DFT results

formula; symmetry; method; result
BrClGd; Pm; DFT-HSE06; calculated band gap 1.27 eV
Mo3O8W; C2/m; r2SCAN+U; mean atomic volume 11.8 A^3/atom
Bi2Sn3Te6; R-3m; r2SCAN+rVV10; net magnetization 0.00 μB/atom
Be2Te3Zn; Cc; r2SCAN+rVV10; formation energy -0.48 eV/atom